Simulation summary

[r2SCAN+rVV10] silicon monosulfide (SiS) (space group Pmna): crystal density = 2.22 g/cc, decomposition energy ΔEd (compound minus competing phases) = 92 meV atom⁻¹, cohesive energy = 4.42 eV/atom; vs lab value: SiS (phase not stated): density = 1.853 g/cm³ (288 K)
[r2SCAN+U] LiNi2O4 (space group Imma): crystal density = 4.84 g/cc
[r2SCAN+U] Ni2Ga2O5 (space group C2/m): crystal density = 6.23 g/cc, decomposition energy ΔEd (compound minus competing phases) = 41 meV atom⁻¹
[r2SCAN meta-GGA] K2CoO3 (space group Cmce): crystal density = 3.03 g/cc, decomposition energy ΔEd (compound minus competing phases) = -26 meV atom⁻¹, cohesive energy = 3.99 eV/atom
[r2SCAN meta-GGA] Ti6MnSn2 (space group P-62m): crystal density = 6.06 g/cc, decomposition energy ΔEd (compound minus competing phases) = 51 meV atom⁻¹, cohesive energy = 4.47 eV/atom, DOS at EF = 0.64 per eV per atom
[r2SCAN+rVV10] ZnAl2TaS6 (space group P-1): crystal density = 4.16 g/cc, decomposition energy ΔEd (compound minus competing phases) = 163 meV atom⁻¹, cohesive energy = 4.65 eV/atom
[r2SCAN meta-GGA] Sr2HfZn (space group Cmcm): crystal density = 4.51 g/cc, decomposition energy ΔEd (compound minus competing phases) = 127 meV atom⁻¹, cohesive energy = 2.86 eV/atom, DOS at EF = 0.72 per eV per atom
[r2SCAN meta-GGA] Ga5Ge2Bi (space group R-3m): crystal density = 5.73 g/cc, decomposition energy ΔEd (compound minus competing phases) = 46 meV atom⁻¹, cohesive energy = 2.99 eV/atom
[r2SCAN+rVV10] Cu2Hg2SiSe5 (space group P21): crystal density = 6.75 g/cc, decomposition energy ΔEd (compound minus competing phases) = 19 meV atom⁻¹, cohesive energy = 3.11 eV/atom
[r2SCAN+rVV10] CuSnOF7 (space group P1): crystal density = 4.54 g/cc, cohesive energy = 3.67 eV/atom, DOS at EF = 0.357 per eV per atom
[r2SCAN meta-GGA] K4CdSF4 (space group I4/mmm): crystal density = 3.23 g/cc, decomposition energy ΔEd (compound minus competing phases) = 75 meV atom⁻¹, cohesive energy = 3.52 eV/atom
[r2SCAN meta-GGA] Sm2MoMn3Si4 (space group P-4m2): crystal density = 6.37 g/cc, decomposition energy ΔEd (compound minus competing phases) = 10 meV atom⁻¹, DOS at EF = 0.63 per eV per atom
[r2SCAN meta-GGA] Cs2O (space group Fm-3m): crystal density = 5.04 g/cc, decomposition energy ΔEd (compound minus competing phases) = 76 meV atom⁻¹, cohesive energy = 2.44 eV/atom; vs lab value: Cs2O (R-3m): cohesive energy = 179.6 kcal/mol (experimental atomization energy per formula unit); Cs2O (hexagonal, R-3m): density = 4.65 g/cm³ (298 K)
[r2SCAN meta-GGA] Zn4CO (space group P1): crystal density = 6.00 g/cc, decomposition energy ΔEd (compound minus competing phases) = 104 meV atom⁻¹, cohesive energy = 3.17 eV/atom, DOS at EF = 0.12 per eV per atom
[r2SCAN meta-GGA] Ti3Zn2N (space group P4_132): crystal density = 6.02 g/cc, decomposition energy ΔEd (compound minus competing phases) = 48 meV atom⁻¹, cohesive energy = 4.47 eV/atom, DOS at EF = 0.74 per eV per atom
[r2SCAN meta-GGA] Cs12C2Te5 (space group P-62m): crystal density = 4.03 g/cc, decomposition energy ΔEd (compound minus competing phases) = 66 meV atom⁻¹, cohesive energy = 2.75 eV/atom
[r2SCAN meta-GGA] Mn3MoN4 (space group Amm2): crystal density = 6.81 g/cc, decomposition energy ΔEd (compound minus competing phases) = 50 meV atom⁻¹, cohesive energy = 4.88 eV/atom, DOS at EF = 0.30 per eV per atom
[r2SCAN meta-GGA] Ca2Pt2O5 (space group P2_1/c): crystal density = 8.13 g/cc, cohesive energy = 5.14 eV/atom
[HSE06 hybrid DFT] Cu3Rh2Ir6PS16 (space group I-42m): crystal density = 7.21 g/cc, decomposition energy ΔEd (compound minus competing phases) = 110 meV atom⁻¹
[r2SCAN meta-GGA] Mn2Tl3As2 (space group I4/mmm): crystal density = 8.52 g/cc, decomposition energy ΔEd (compound minus competing phases) = 10 meV atom⁻¹, cohesive energy = 2.89 eV/atom, DOS at EF = 0.15 per eV per atom
[r2SCAN meta-GGA] Mn3Ru (space group P4/mmm): crystal density = 7.95 g/cc, decomposition energy ΔEd (compound minus competing phases) = -90 meV atom⁻¹, cohesive energy = 4.15 eV/atom, DOS at EF = 0.46 per eV per atom
[r2SCAN meta-GGA] Y4B3 (space group C2/m): crystal density = 4.53 g/cc, decomposition energy ΔEd (compound minus competing phases) = 54 meV atom⁻¹, cohesive energy = 5.36 eV/atom, DOS at EF = 0.55 per eV per atom
[r2SCAN meta-GGA] Ca5LaCo6N6 (space group P2_1/m): crystal density = 4.71 g/cc, decomposition energy ΔEd (compound minus competing phases) = 32 meV atom⁻¹, cohesive energy = 4.70 eV/atom, DOS at EF = 0.34 per eV per atom
[r2SCAN meta-GGA] ScW4B (space group P4/nmm): crystal density = 14.12 g/cc, decomposition energy ΔEd (compound minus competing phases) = 265 meV atom⁻¹, cohesive energy = 6.98 eV/atom, DOS at EF = 0.42 per eV per atom
[r2SCAN meta-GGA] FeTiN2 (space group R-3m), NM calculation: crystal density = 6.40 g/cc, cohesive energy = 5.64 eV/atom, DOS at EF = 0.046 per eV per atom
[r2SCAN+U] YCoMnF7 (space group P2_1/c): crystal density = 4.49 g/cc, decomposition energy ΔEd (compound minus competing phases) = 13 meV atom⁻¹
[r2SCAN meta-GGA] BaSiBi2 (space group P-1): crystal density = 6.98 g/cc, decomposition energy ΔEd (compound minus competing phases) = 78 meV atom⁻¹, cohesive energy = 3.34 eV/atom, DOS at EF = 0.25 per eV per atom
[r2SCAN meta-GGA] monoclinic GaAlO3 (space group C2/m): crystal density = 4.89 g/cc, cohesive energy = 5.69 eV/atom
[r2SCAN+rVV10] Cs2ErInBr6 (space group Fm-3m): crystal density = 4.31 g/cc, decomposition energy ΔEd (compound minus competing phases) = 43 meV atom⁻¹
[r2SCAN+rVV10] chalcopyrite magnesium germanium arsenide: crystal density = 4.20 g/cc, decomposition energy ΔEd (compound minus competing phases) = 13 meV atom⁻¹, cohesive energy = 3.35 eV/atom
[r2SCAN+rVV10] PtWSe4 (space group P312): crystal density = 8.65 g/cc, decomposition energy ΔEd (compound minus competing phases) = 24 meV atom⁻¹, cohesive energy = 4.73 eV/atom
[r2SCAN meta-GGA] A15 Ta3Ge, NM calculation: crystal density = 14.99 g/cc, cohesive energy = 7.13 eV/atom, DOS at EF = 1.205 per eV per atom; vs lab value: Ta3Ge (Fe3P type, I-4): density = 14.83 g/cm³ (X-ray density, X-ray powder diffraction)